First-principles data

Within r²SCAN, monoclinic Y2RhGeSi (space group C2/m, monoclinic) is found to have an imaginary part of the interband dielectric function at 0.5 eV of 40, an imaginary part of the interband dielectric function at 0.75 eV of 33, an imaginary part of the interband dielectric function at 1 eV of 27, an imaginary part of the interband dielectric function at 1.25 eV of 21, an imaginary part of the interband dielectric function at 1.5 eV of 18 and an imaginary part of the interband dielectric function at 2 eV of 15.

monoclinic La2YC6 (space group C2/m, monoclinic) was studied in r²SCAN, where its imaginary part of the interband dielectric function at 3 eV equals 1.6 and its imaginary part of the interband dielectric function at 5 eV equals 2.2.

Within r²SCAN, orthorhombic Y4Pd3Au (space group Pmm2, orthorhombic) is found to have an imaginary part of the interband dielectric function at 0.5 eV of 44, an imaginary part of the interband dielectric function at 0.75 eV of 45, an imaginary part of the interband dielectric function at 1 eV of 30, an imaginary part of the interband dielectric function at 1.25 eV of 24, an imaginary part of the interband dielectric function at 1.5 eV of 17 and an imaginary part of the interband dielectric function at 2 eV of 13.

CaMg2BiN (space group P4/mmm) was studied in r²SCAN, where its imaginary part of the interband dielectric function at 3 eV equals 13 and its imaginary part of the interband dielectric function at 5 eV equals 10.

Within r²SCAN, monoclinic Sr2InSn3 (space group Cm, monoclinic) is found to have an imaginary part of the interband dielectric function at 3 eV of 16 and an imaginary part of the interband dielectric function at 5 eV of 4.8.

tetragonal RbCo2As2 (space group I4/mmm, tetragonal) was studied in r²SCAN, where its imaginary part of the interband dielectric function at 3 eV equals 6.8 and its imaginary part of the interband dielectric function at 5 eV equals 6.3.

Within r²SCAN+rVV10, tetragonal La2MgCoTe (space group P4/mmm, tetragonal) is found to have an imaginary part of the interband dielectric function at 3 eV of 13 and an imaginary part of the interband dielectric function at 5 eV of 9.6.

Within r²SCAN+rVV10, monoclinic LiSnN (space group C2/m, monoclinic) is found to have an imaginary part of the interband dielectric function at 3 eV of 8.3 and an imaginary part of the interband dielectric function at 5 eV of 9.0.

tetragonal LiLa2Ir4Ge3 (space group P-4m2, tetragonal) was studied in r²SCAN, where its imaginary part of the interband dielectric function at 0.5 eV equals 40, its imaginary part of the interband dielectric function at 0.75 eV equals 30, its imaginary part of the interband dielectric function at 1 eV equals 19, its imaginary part of the interband dielectric function at 1.25 eV equals 23, its imaginary part of the interband dielectric function at 1.5 eV equals 22 and its imaginary part of the interband dielectric function at 2 eV equals 19.

UAuGa (space group P63/mmc) was studied in r²SCAN, where its imaginary part of the interband dielectric function at 0.5 eV equals 56, its imaginary part of the interband dielectric function at 0.75 eV equals 56, its imaginary part of the interband dielectric function at 1 eV equals 47, its imaginary part of the interband dielectric function at 1.25 eV equals 42, its imaginary part of the interband dielectric function at 1.5 eV equals 36 and its imaginary part of the interband dielectric function at 2 eV equals 30.

orthorhombic CuNi3O6 (space group Cmmm, orthorhombic) was studied in r²SCAN+U, where its imaginary part of the interband dielectric function at 3 eV equals 9.6 and its imaginary part of the interband dielectric function at 5 eV equals 4.0.

monoclinic Hf3IrSi3 (space group C2/m, monoclinic) was studied in r²SCAN, where its imaginary part of the interband dielectric function at 3 eV equals 16 and its imaginary part of the interband dielectric function at 5 eV equals 11.

tetragonal La2Pd3GaSi4 (space group P-4m2, tetragonal) was studied in r²SCAN, where its imaginary part of the interband dielectric function at 0.5 eV equals 49, its imaginary part of the interband dielectric function at 0.75 eV equals 27, its imaginary part of the interband dielectric function at 1 eV equals 19, its imaginary part of the interband dielectric function at 1.25 eV equals 19, its imaginary part of the interband dielectric function at 1.5 eV equals 20 and its imaginary part of the interband dielectric function at 2 eV equals 16.

tetragonal Ta2Nb5Ga (space group I4/mmm, tetragonal) was studied in r²SCAN, where its imaginary part of the interband dielectric function at 0.5 eV equals 101, its imaginary part of the interband dielectric function at 0.75 eV equals 66, its imaginary part of the interband dielectric function at 1 eV equals 64, its imaginary part of the interband dielectric function at 1.25 eV equals 45, its imaginary part of the interband dielectric function at 1.5 eV equals 38 and its imaginary part of the interband dielectric function at 2 eV equals 23.

cubic Pd7As (space group Fm-3m, cubic) was studied in r²SCAN, where its imaginary part of the interband dielectric function at 0.5 eV equals 109, its imaginary part of the interband dielectric function at 0.75 eV equals 70, its imaginary part of the interband dielectric function at 1 eV equals 55, its imaginary part of the interband dielectric function at 1.25 eV equals 54, its imaginary part of the interband dielectric function at 1.5 eV equals 40 and its imaginary part of the interband dielectric function at 2 eV equals 27.

Within r²SCAN, Y4MgZn5 (space group P4/mmm) is found to have an imaginary part of the interband dielectric function at 0.5 eV of 63, an imaginary part of the interband dielectric function at 0.75 eV of 39, an imaginary part of the interband dielectric function at 1 eV of 33, an imaginary part of the interband dielectric function at 1.25 eV of 28, an imaginary part of the interband dielectric function at 1.5 eV of 25 and an imaginary part of the interband dielectric function at 2 eV of 17.

hexagonal ScAuAl (space group P-62c, hexagonal) was studied in r²SCAN, where its imaginary part of the interband dielectric function at 0.5 eV equals 33, its imaginary part of the interband dielectric function at 0.75 eV equals 19, its imaginary part of the interband dielectric function at 1 eV equals 34, its imaginary part of the interband dielectric function at 1.25 eV equals 41, its imaginary part of the interband dielectric function at 1.5 eV equals 35 and its imaginary part of the interband dielectric function at 2 eV equals 20.

monoclinic W2MoAl4Ge2 (space group C2, monoclinic) was studied in r²SCAN, where its imaginary part of the interband dielectric function at 0.5 eV equals 21, its imaginary part of the interband dielectric function at 0.75 eV equals 18, its imaginary part of the interband dielectric function at 1 eV equals 22, its imaginary part of the interband dielectric function at 1.25 eV equals 20, its imaginary part of the interband dielectric function at 1.5 eV equals 16 and its imaginary part of the interband dielectric function at 2 eV equals 16.

YCrB4-type TmAlB4 was studied in r²SCAN, where its imaginary part of the interband dielectric function at 0.5 eV equals 80, its imaginary part of the interband dielectric function at 0.75 eV equals 44, its imaginary part of the interband dielectric function at 1 eV equals 25, its imaginary part of the interband dielectric function at 1.25 eV equals 17, its imaginary part of the interband dielectric function at 1.5 eV equals 14 and its imaginary part of the interband dielectric function at 2 eV equals 9.5.

cubic CaScPdPt (space group F-43m, cubic) was studied in r²SCAN, where its imaginary part of the interband dielectric function at 3 eV equals 4.9 and its imaginary part of the interband dielectric function at 5 eV equals 9.2.

Within r²SCAN, tetragonal CaCoRuB2 (space group I-4m2, tetragonal) is found to have an imaginary part of the interband dielectric function at 0.5 eV of 7.6, an imaginary part of the interband dielectric function at 0.75 eV of 9.1, an imaginary part of the interband dielectric function at 1 eV of 11, an imaginary part of the interband dielectric function at 1.25 eV of 7.7, an imaginary part of the interband dielectric function at 1.5 eV of 8.1 and an imaginary part of the interband dielectric function at 2 eV of 11.

orthorhombic NiRhGe (space group Pnma, orthorhombic) was studied in r²SCAN, where its imaginary part of the interband dielectric function at 0.5 eV equals 54, its imaginary part of the interband dielectric function at 0.75 eV equals 45, its imaginary part of the interband dielectric function at 1 eV equals 32, its imaginary part of the interband dielectric function at 1.25 eV equals 24, its imaginary part of the interband dielectric function at 1.5 eV equals 28 and its imaginary part of the interband dielectric function at 2 eV equals 19.

Within r²SCAN, tetragonal Zr2AuAl2 (space group P4/mbm, tetragonal) is found to have an imaginary part of the interband dielectric function at 0.5 eV of 18, an imaginary part of the interband dielectric function at 0.75 eV of 32, an imaginary part of the interband dielectric function at 1 eV of 24, an imaginary part of the interband dielectric function at 1.25 eV of 21, an imaginary part of the interband dielectric function at 1.5 eV of 25 and an imaginary part of the interband dielectric function at 2 eV of 23.

Within r²SCAN, tetragonal BaMnAgAs2 (space group I-4m2, tetragonal) is found to have an imaginary part of the interband dielectric function at 3 eV of 10 and an imaginary part of the interband dielectric function at 5 eV of 7.3.